Formula	Space group	System	Method	Remark	Result
orthorhombic BaF3	No. 59	-	DFT-r2SCAN	-	Ba a-axis RMS displacement at 298 K 0.097 Å; u_rms(Ba) along b at 298 K 0.099 Å; u_rms of Ba along c at 298 K 0.105 Å; F a-axis RMS displacement at 298 K 0.131 Å; u_rms(F) along b at 298 K 0.195 Å; u_rms of F along c at 298 K 0.166 Å
tetragonal RuFeHfSc	No. 99	-	r2SCAN + SOC	-	μ_orb of Sc (spins ∥ c) 0.004 μB; μ_orb of Hf (spins ∥ c) -0.023 μB; orbital magnetic moment of scandium with spins along the a axis -0.007 μB; orbital magnetic moment of hafnium with spins along the a axis -0.026 μB
orthorhombic Pt2NiFe5	No. 55	-	r2SCAN + SOC	-	orbital magnetic moment of nickel with spins along the a axis 0.035 μB; orbital magnetic moment of platinum with spins along the a axis 0.092 μB; Ni orbital moment for magnetization along the b axis 0.035 μB; Pt orbital moment for magnetization along the b axis 0.094 μB
orthorhombic IrMn2	No. 62	-	DFT-r2SCAN	-	iridium electric field gradient (Vzz) 10.5 ×10²¹ V/m²; asymmetry parameter η of the Ir EFG tensor 0.36; absolute value of eQV_zz/h at the iridium nucleus 207 MHz; highest-frequency Ir NQR line 106 MHz
Fe3Ga2	C2/m	-	DFT-r2SCAN	-	Ga atomic magnetic moment μ(Ga) -0.08 μB
tetragonal WZrMgO6	No. 102	T/K = 300	DFT-r2SCAN	-	phonon thermal conductivity 2.9 W/(m·K); lattice contribution to thermal conductivity in the isotopically pure limit 3.0 W/(m·K); κph with boundary scattering for 100 nm grains 2.6 W/(m·K); phonon thermal diffusivity 1.1 mm²/s; Cv-weighted anharmonic phonon linewidth as % of frequency 5.7
orthorhombic ZnBa2	No. 36	-	DFT-r2SCAN	-	V/N 45.6 A^3/atom
PbSe(110)/SrO(100) heterojunction	-	-	r2SCAN+rVV10 with HSE06 band edges	this method missed its lab check	ΔEc (PbSe relative to SrO) -3.08 eV